| crystal | symmetry | case | functional | remark | γ$_{surf}$ [J m⁻²] | lab value |
|---|---|---|---|---|---|---|
| alpha-quartz SiO2 | P3221 | (0001) surface, 9.1 Å film | PBEsol+D3(BJ) | doubtful: it includes the strain energy of another functional's geometry | 2.51 | SiO2 (quartz, P3121): mean surface energy 0.78 J/m² (powder) |
| hexagonal RhCo | P-6m2, No. 187 | (11-20)-oriented surface, t$_{film}$ = 7.8 Å | GGA-PBEsol | - | 2.75 | - |